Ta4W (space group R-3m) (-4.5% uniaxial strain along [11-20], other dimensions held) was studied in DFT-PBEsol, where its wavenumber of the lowest-lying optical phonon at the Brillouin zone centre (negative if imaginary) equals 137.7 cm-1.